With WC, we obtain for the (100) facet of lanthanum rhodium germanide LaRhGe₃ (I4mm, #107) (film 6.6 angstroms in thickness) a work function of 3.87 eV.
With HSE06@PBE, we obtain for the (112̄0) facet of ordered Cd₀.₅Zn₀.₅S (P3m1, #156) (film 7.9 angstroms in thickness) an ionization energy of 6.87 eV.
With DFT (LDA), we obtain for a free-standing 2D crystal of beta-zirconium nitride bromide (number of layers: 1) a calculated band gap of 1.60 eV.
With DFT-PBEsol, we obtain for Br substituting for S in a sheet of HfS2 (1 in 24) (remark: doubtful) a work function of 5.09 eV.
Calculations on a neutral Ta vacancy in TiTaAl6 (P4/mmm) (32-atom cell) with DFT-r2SCAN yield a density of states within about 0.4 eV of the Fermi level of 0.293 states/eV per atom.
With DFT-PBEsol, we obtain for In incorporated on the Si sublattice in 3C-silicon carbide (F4̄3m, #216) (1-in-16 replacement) a substitution energy of 4.26 eV.
Calculations on the (110) surface of zinc-blende SiGe (F-43m) (11.9 Å film, hydrogen-capped) with DFT (LDA) yield an ionization energy of 4.27 eV.
With DFT (LDA), we obtain for ordered Al₀.₅In₀.₅Te₀.₂₅Se₀.₃₇₅S₀.₃₇₅ (P3m1, #156) a formation energy of -0.56 eV per atom.
With DFT (LDA), we obtain for the (111) facet of cobalt (Fm3̄m, #225) (film 18.0 angstroms in thickness) a work function of 5.22 eV. Experimentally, Co (fcc, Fm-3m) has a work function of 5 eV.
Calculations on the titanium nickel silicide TiNiSi₂ (Pmn2₁, #31) with PET-OMat-S (machine-learned potential) yield a volume of 13.1 Å³ per atom.
Calculations on Ge₅Si₉ (R3m, #160) with AM05 (remark: doubtful: it includes the strain energy of another functional's geometry) yield a formation energy of 0.02 eV per atom.
Calculations on a neutral Se monovacancy in ordered BeTe₀.₂₅Se₀.₇₅ (P4̄3m, #215) (vs. pure elements, 32 atoms/cell) with DFT-PBEsol yield a formation energy of 4.81 eV.
With DFT-PBEsol, we obtain for the (010) facet of tantalum(V) oxide (Pmmn, #59) (film 13.0 angstroms in thickness) an electron affinity of 4.66 eV. When Ta2O5 (phase not stated) is measured, the electron affinity is 3.3 eV.
With DFT (LDA), we obtain for the (001) facet of tin (Fm3̄m, #225) (film 9.5 angstroms in thickness) a surface energy of 0.47 J/m². In the lab, Sn (I41/amd) shows a mean surface energy of 0.685 J/m² (at the melting point).
With SevenNet-l3i5+D3(BJ) (machine-learned potential), we obtain for the sodium lithium cadmium bromide Na₃Li₃CdBr₈ (C2/m, #12) a volume of 24.4 Å³ per atom.
With DFT-PBEsol, we obtain for FeAl2B6 (C2/m) a density of states within about 0.4 eV of the Fermi level of 0.260 states/eV per atom, a spin polarisation near the Fermi level of -19.94 % and a largest spin moment on one atom of 1.984 μB.
Calculations on ordered Al₀.₇₅Ga₀.₂₅As (P4̄3m, #215) with DFT-PBEsol (remark: doubtful) yield a mean electronic relative permittivity of 10.59 and a long-wavelength refractive index (mean over directions) of 3.254. In experiments on Al0.75Ga0.25As (alloy, F-43m), the refractive index is 3.08 (film, at 1310 nm, m-line grating coupling).
With PBE+D3(BJ), we obtain for a free-standing 2D crystal of antimony phosphide (Aem2, #39) (3 ML) a calculated band gap of 0.00 eV.
Calculations on ordered W₀.₂₅Mo₀.₇₅Se₂ (P6̄m2, #187) with PBE+D3(BJ) yield a lattice constant a of 3.276 Å and a lattice constant c of 25.45 Å.
With DFT-HSE06, we obtain for F incorporated on the O sublattice (next to 1 Sn) in lead titanium tin oxide Pb₂TiSnO₆ (I4mm, #107) (8.33% F doping) a calculated widest gap near the Fermi level of 1.523 eV, a calculated gap between filled and empty levels of 1.167 eV, a net spin moment of the cell of 1 μB and a largest spin moment on one atom of 0.336 μB.
Calculations on the (100) facet of Ag-Ni-Sn compound Ag₂NiSn (Pmn2₁, #31) (film 6.8 angstroms in thickness) with DFT-PBEsol yield a surface energy of 0.98 J/m².
Calculations on a free-standing 2D crystal of ZrAsBr (P3m1, #156) (2 ML) with PBE+D3(BJ) yield a cleavage energy of 0.44 J/m².
With DFT-r2SCAN, we obtain for the (100) surface of Ta5MoC6 (C2/m) (14.1 Å film) (remark: doubtful: it includes the strain energy of another functional's geometry) a surface energy of 3.24 J/m².
Calculations on the (10-10) surface of hcp Ni (P63/mmc) (6.5 Å film) with SevenNet-l3i5 (machine-learned potential) yield a surface energy of 2.12 J/m². When Ni (Fm-3m) is measured, the mean surface energy is 1.9 J/m² (solid-vapour, near melting point).